At the DFT (r2SCAN) level, rhombohedral Sr3Ta2O8 (R-3m) (same cell size and shape as Ba3Ta2O8) shows a mean distance to the nearest neighbour of 2.038 Å and a mean distance from the Sr site to its first shell of neighbours of 2.708 Å.
According to DFT (r2SCAN), In2Al5P3Bi4 (R3m) (on the lattice of In2Al5P3Sb4) has a mean distance to the nearest neighbour of 2.531 Å and a mean distance from the Bi site to its 4 nearest neighbours of 2.688 Å.
According to DFT (r2SCAN), hexagonal TiGe2C3 (P63mc) (same cell size and shape as TiSi2C3) has a mean distance to the nearest neighbour of 1.927 Å and a mean distance from the Ge site to its 4 nearest neighbours of 1.925 Å.
According to DFT (r2SCAN), orthorhombic Co2PtNiAlSi (I212121) (ε_biax = -1.5% in the (100) plane, all other strains zero) has a mean distance to the nearest neighbour of 2.291 Å, a shortest distance from Al to its first shell of neighbours of 2.313 Å and a longest distance from Al to its first shell of neighbours of 2.418 Å.